{"formula": "W₂VSnS₈", "sg": "#44", "case": "neutral S-site vacancy (site 4 of 4), 24-atom host supercell, chemical potentials taken from the elemental phases", "xc": "rVV10", "E_f [eV]": -0.8}
{"formula": "Ti₃Ag₃S₈", "sg": "#166", "case": "neutral Xe in an interstitial position, supercell of 28 atoms", "xc": "HSE", "remark": "doubtful: the average over energy may be far from the value at the Fermi level itself, and can even change the other way", "DOS near E_F (about ±0.4 eV) [states/eV per atom]": 0.145}